Ta (Im3̄m), Sb solute | PBEsol on r2SCAN geometries (remark: the same calculation in r2SCAN missed its lab check on differences between solutes) | equilibrium activation energy of diffusion by vacancies, from its most stable site: 3.78 eV
Ag (Fm-3m), dissolved W | r2SCAN (remark: this method missed its lab check on differences between solutes) | equilibrium activation energy of diffusion by vacancies, from its most stable site: 1.91 eV
Au (Fm-3m), dissolved Cd | PBEsol on r2SCAN geometries (remark: the same calculation in r2SCAN missed its lab check on differences between solutes) | equilibrium activation energy of diffusion by vacancies, from its most stable site: 1.28 eV
Hf (P63/mmc), dissolved Be | r2SCAN (remark: this method missed its lab check on differences between solutes) | equilibrium activation energy of diffusion by vacancies, from its most stable site: 3.42 eV
Nb (Im3̄m), K solute | optB86b-vdW on r2SCAN geometries (remark: the same calculation in r2SCAN missed its lab check on differences between solutes) | equilibrium activation energy of diffusion by vacancies, from its most stable site: 2.70 eV
Os (P6₃/mmc), Fe solute | PBEsol on r2SCAN geometries (remark: the same calculation in r2SCAN missed its lab check on differences between solutes) | equilibrium activation energy of diffusion by vacancies, from its most stable site: 6.39 eV
W (Im3̄m), K solute | RPBE on r2SCAN geometries (remark: the same calculation in r2SCAN missed its lab check on differences between solutes) | equilibrium activation energy of diffusion by vacancies, from its most stable site: 4.25 eV